Ba₃MgSe₈Y₃ [#166], Br_Se (6-fold site), 1 in 16 | HSE06 | average DOS within approximately ±0.4 eV of the Fermi level: 0.227 states/eV per atom
CaIn₇Ir₂ [#139] | r²SCAN | average DOS within approximately ±0.4 eV of the Fermi level: 0.478 states/eV per atom
V2CrCo [P4/mmm] | LDA | average DOS within approximately ±0.4 eV of the Fermi level: 1.197 states/eV per atom | largest local magnetic moment (spin contribution): 0.000 Bohr magnetons
CaNb₃O₈ [#8] | PBEsol | average DOS within approximately ±0.4 eV of the Fermi level: 0.268 states/eV per atom
B₆C [#166], Ga_B (next to 1 C), 1 in 48 | r²SCAN+SOC | average DOS within approximately ±0.4 eV of the Fermi level: 0.127 states/eV per atom
SnTi₂ [#194], Li_Sn, 1 in 12 | HSE06 | average DOS within approximately ±0.4 eV of the Fermi level: 0.498 states/eV per atom
CuSc₂Se₄ [#141], Cl_Se, 1 in 16 | HSE06 | average DOS within approximately ±0.4 eV of the Fermi level: 0.334 states/eV per atom
AuMg₂Zn₃ [#166] | HSE06 | average DOS within approximately ±0.4 eV of the Fermi level: 0.213 states/eV per atom